r²SCAN predicts that L12 Pt₃Cd has a shear modulus of 55 GPa and a Young's modulus of 153 GPa.